At the rev-vdW-DF2 level, the step MoF5* + Al* → MoF4* + AlF* on Mo(110) with a preadsorbed Al coverage of 14.3 nm⁻² (1.12 nm² cell) (remark: this method missed its lab check on clean surfaces' barriers; the clean surface's value is doubtful) shows an energy of the transition state less that on the clean surface, both relative to the gas of 1.07 eV.

According to r²SCAN+rVV10//rev-vdW-DF2, the reaction Ru(cymene)(chd)* → Ru(chd)* + cymene* on Ru(10-15) precovered with 5.9 CO per nm² (1.69 nm² cell, chd: 1,3-cyclohexadiene, cymene: p-cymene) (remark: the same calculation in rev-vdW-DF2 missed its lab check on clean surfaces' barriers; the barrier may be too high, as the path starts above the reactants' lowest state; the clean surface was searched harder than the layer; only an estimate, as no saddle converged) has an energy of the transition state less that on the clean surface, both relative to the gas of 1.96 eV.